{"compound": "InP, doped with 10^17.3 cm⁻³ Mg, grown at 950 °C with anion share 0", "method": "HSE (33% exact exchange) defect and phase energies in mass action", "common logarithm of the solubility per cubic centimeter": 19.67, "supersaturation in energy terms [eV]": -0.543}
{"compound": "Ge, doped with 10^20.3 cm⁻³ Ga, grown at 900 °C", "method": "HSE (25% exact exchange in Si, 33% in Ge) defect energies with mass action", "common logarithm of the solubility per cubic centimeter": 20.72}
{"compound": "CuInSe2, doped with 10^18 cm⁻³ Li, grown at 600 °C with anion share 1 and copper share 0.8", "method": "VASP (PBEsol)", "remark": "a lower limit", "common logarithm of the solubility per cubic centimeter": 21.50}
{"compound": "Cu2O grown in a hydrogen ambient (10^0 bar, 1100 °C, anion share 0.55) with N at a doping level of 10^16 cm⁻³ and given a post-growth anneal at 600 °C", "method": "HSE06 defect energies in mass-action equilibrium", "remark": "hydrogen from H2 or its compound with the anion, whichever gives it the lower chemical potential", "common logarithm of the solubility per cubic centimeter": 15.56, "supersaturation in energy terms [eV]": 0.120}